DFT results

Q: What does an optimally tuned hybrid (PBE-based, with a spin-orbit correction) give for Cd2P3Cl (C2/c)?
A: The excess of the minimum direct energy gap over E_g as predicted by the optimally tuned hybrid is 0.41 eV.

Task: estimate the r2SCAN meta-GGA result for Nb2GeB2 (P63/mmc).
Answer: ω_ln 23.2 meV, r2SCAN London penetration depth λ_L in the clean limit 50 nm, r2SCAN superconducting coherence length in the clean limit 1818 nm and r2SCAN-calculated λ × mean-squared phonon energy 437 meV²